Calculated properties

We ran transition-state theory on r²SCAN+rVV10 (no better than guessing on published processes) on the initial uptake of pentakis(dimethylamido)tantalum after the inhibitor acetic acid (100 Pa; a full layer wherever it stays) on pristine W(110) against a methylated amorphous SiO2 model of SiOCH bearing 2.8 Si-CH3 and 1.4 OH groups per nm² (precursor partial pressure 10 Pa) (remark: this method missed its lab check on sticking probabilities; first steps on ideal surfaces, not a film's selectivity; one patch of a glass that a learned potential made; the slab may have a lower form; this approach missed its lab check on selectivity; uptake on W(110) is rough) and found that its log10 of the uptake rate on W(110) over that on SiOCH (150 °C) is -83.1, its log10 of the uptake rate on W(110) over that on SiOCH (250 °C) is -68.0 and its log10 of the uptake rate on W(110) over that on SiOCH (350 °C) is -57.8.